DFT results

Crystal, Symmetry, Case, Functional, Remark, Result
monoclinic HfO2, P2_1/c, "substitutional Mg impurity at the Hf site (Mg_Hf), spin magnetic moments of 1 and 0 μB in charge states -1 and -2, respectively", DD-r2SCAN, "one charge is never the lowest (negative U); the host also self-traps holes; from an extrapolated curve; such barriers missed their lab check, and real ones can be far lower", "classical h⁺ capture barrier (CCD curve crossing, q_initial = -2) 0.01 eV; Marcus activation energy for hole capture by the defect in charge state -2 0.00 eV"
4H-SiC, P6_3mc, "vacancy–B defect pair (V_Si–B_Si), at two h-type Si lattice sites, spin moment 3 μB in the -2 charge state and 2 μB in the -3 charge state, the -3 state being metastable rather than the lowest-energy form", DFT-r2SCAN, "the spin is unsure; the pair isn't bound at some charges; such barriers missed their lab check, and real ones can be far lower", "classical electron-capture energy barrier from the crossing of the configuration-coordinate curves, initial charge -2 0.00 eV; Marcus electron-capture barrier, q = -2 0.00 eV"